HSE06 predicts that ordered CuSe₀.₅S₁.₅ (space group R3̄) has a theoretical VBM–CBM gap of 0.00 eV.
GW (G0W0 from HSE06) gives SnTl₄Te₃ (space group R3̄m) (start: HSE06) a theoretical VBM–CBM gap of 0.37 eV.